{"compound": "Pr3Cu3Sb4 (praseodymium copper antimonide)", "space_group": "I-43d, cubic", "method": "r²SCAN", "average Pr Bader charge [e]": 1.56, "average Cu Bader charge [e]": -0.38, "average Sb Bader charge [e]": -0.88}
{"compound": "Ca2HfWO6 (calcium hafnium tungsten oxide)", "space_group": "P21/c, monoclinic", "method": "r2SCAN+U shifted to the HSE06 gap", "calculated onset energy in excess of the band gap Eg [eV]": 0.23, "direct-transition absorption onset at α = 10 × 10⁴ cm⁻¹ [eV]": 3.22, "coefficient of direct absorption for 589 nm light [per μm]": 0.98, "limiting efficiency of a 0.5-micrometre-thick solar cell based on the direct absorption spectrum [%]": 18.7}
{"compound": "Ca2NiRuO6 (calcium nickel ruthenium oxide)", "space_group": "C2/m, monoclinic", "method": "r²SCAN", "⟨μ_spin(Ni)⟩ including induced moments [μ_B]": 1.77, "⟨μ_spin(Ru)⟩ including induced moments [μ_B]": 2.21}
{"compound": "Fr2TlAlH6", "space_group": "Fm-3m", "method": "r²SCAN", "energy separation ΔE to the next valence band [eV]": 0.92}